First-principles data

HfTiV2O8 [P2], +1.6% biaxial strain in the (001) plane by MACE-MPA-0 (machine-learned potential) -> V/N 12 Å^3/atom
NaCl-type CdSe, +3.6% [111] uniaxial strain, lateral dimensions fixed by PBEsol (remark: doubtful) -> D(E) averaged from about 0.2 eV below to about 0.2 eV above EF 0.172 states/eV per atom
alpha-quartz SiO2 [P3_221, #154] by MACE-MPA-0+D3(BJ) (machine-learned potential) -> energy difference ΔE with respect to the P3121 phase 0.00 meV atom⁻¹
cubic SrTiO3, +1.5% axial strain in the [111] direction by optB88-vdW -> energy relative to the unstrained structure 2.396 meV atom⁻¹, uniaxial stress (tension positive) 4.271 GPa